orthorhombic SnGa$_{2}$MgN$_{4}$ (Pmm2, no. 25), uniaxially strained by -3.6% along [010], zero transverse strain by SevenNet-l3i5 (machine-learned potential) => energy relative to the unstrained structure 14.36 meV/atom, uniaxial normal stress (compression negative) -10.10 GPa
orthorhombic Al$_{8}$Ni$_{2}$Nb (Immm, no. 71), under biaxial strain of +1.5% in the (100) plane by r2SCAN+rVV10 => energy relative to the unstrained structure 3.939 meV/atom, average in-plane normal stress (+ tensile, − compressive) 2.933 GPa